{"compound": "O_i near the a-HfO2/a-InGa3Zn2O8 interface", "system": "0.0 Å from interface 2 on the amorphous HfO2 side, 2 O neighbours at q = +2, 2 Hf, 1 In and 1 Zn neighbours at q = -2", "method": "DFT (r2SCAN)", "remark": "one site in one model; shallow levels aren't counted; includes a wider rearrangement of the stack; the defect moves or rebonds away from this site; its depth differs with its charge", "stable charge with the Fermi level at the VBM of amorphous InGa3Zn2O8 [e]": 1, "stable charge with the Fermi level at the CBM of amorphous InGa3Zn2O8 [e]": -2}